DFT results

1. BaPbTe (space group P4/nmm): r²SCAN+rVV10 formation energy -1.33 eV/atom
2. CuMg3O4 (space group I4/mcm): r²SCAN+U shear modulus 114 GPa, Young's modulus 279 GPa
3. NaMoF4 (space group P21/c): r²SCAN theoretical band gap 2.42 eV
4. Al3BS6 (space group P21/c): r²SCAN shear modulus 12 GPa, Young's modulus 32 GPa
5. TlCuSe4 (space group P212121): r²SCAN+rVV10 formation energy -0.18 eV/atom
6. Na3GaVO4 (space group P3m1): r²SCAN largest atomic moment 1.53 μB, magnetisation 0.00 T, size of the spin polarisation at Fermi level 0.00 %, lead of parallel spins over the best other order -46 meV per magnetic atom
7. PbSe4 (space group P212121): r²SCAN+rVV10 bulk modulus 21 GPa
8. ThMg3Ru4 (space group R-3m): r²SCAN magnetic moment 0.00 μB/atom
9. HgZnAsCl (space group Pna21): r²SCAN volume 28.9 Å³/atom
10. UMo6S8 (space group R-3): HSE06 magnetic moment 0.00 μB/atom
11. tetragonal AgI (space group P4/nmm): r²SCAN+rVV10 electrons' distance to the next band at their edge 2.68 eV, holes' least distance to the next band, among the states near their edge 0.00 eV, hole mass in the lightest direction 0.69 mₑ, hole mass in the heaviest direction 0.85 mₑ, distance from the holes' edge to the other spin's 0.00 eV, holes' distance to the next band at their edge 0.00 eV
12. CdAs2 (space group I4122): r²SCAN+rVV10 lattice thermal conductivity along a at 300 K by the Boltzmann equation in r2SCAN 2.72 W/(m K), lattice thermal conductivity along b at 300 K by the Boltzmann equation in r2SCAN 2.72 W/(m K), lattice thermal conductivity along c at 300 K by the Boltzmann equation in r2SCAN 5.51 W/(m K), free path beyond which half of the heat is carried at 300 K by the Boltzmann equation in r2SCAN 62.6 nm, mean lattice thermal conductivity with one isotope of each element at 300 K by the Boltzmann equation in r2SCAN 3.67 W/(m K), share of the heat-carrying phonons' scattering that is by four-phonon collisions at 300 K by the Boltzmann equation in r2SCAN 11.4 %
13. MgHgSi (space group F-43m): r²SCAN density 6.66 g/cm³, energy above competing phases 214 meV/atom, cohesive energy 2.22 eV/atom, states at Fermi level 0.15 per eV per atom
14. PbTa2O6 (space group Pnma): r²SCAN volume 13.4 Å³/atom
15. Ti2TlC MAX phase: r²SCAN theoretical band gap 0.00 eV
16. VO(SO4) (space group P4): r²SCAN+U bulk modulus 55 GPa